Simulation summary

compound; symmetry; functional; remark; lowest optical phonon at the zone centre (negative if imaginary) [cm⁻¹]
ordered NiP0.5As0.5; P-6m2; PET-OMat-S (machine-learned potential); -; 122.0
NTiZr; Cmmm; DFT-PBE; -; 69.53
ordered Hf0.5Ti0.5C; P4/mmm; DFT-PBEsol; -; 226.2
Hg2S2SeZn; P3m1; DFT-PBE; -; 22.86
N4NbTi3; I4/mmm; PET-OMat-S (machine-learned potential); -; 65.82
CGe4Si5; R3m; PET-OMAD-S (machine-learned potential); -; 55.90
Al3NiPt; P3m1; MACE-MPA-0 (machine-learned potential); -; 131.2
TiNbGe4; F222; DFT-PBEsol; -; 97.57
Ag2InSn; P21/m; PET-OMat-S (machine-learned potential); doubtful: it relaxed to a cell whose proportions differ from the given one's by over 8%; 32.87
iron palladium; R-3m; DFT-PBE; -; 111.1
ordered In0.2Ga0.4Al0.4As; Cm; PET-MAD-S 1.6+D3(BJ) (machine-learned potential); -; 55.46
CoMoSi; Pnma; MACE-MPA-0 (machine-learned potential); -; 115.0
Au2CuSn3; P-3m1; DFT-PBEsol; -; 33.63
In2Ga2S3Te; Cm; PET-OMAD-S+D3(BJ) (machine-learned potential); -; 35.12
Re2W5; C2/m; EAM (force field); -; 87.49
scandium aluminate; C2/m; rigid-ion Morse (force field); -; 118.3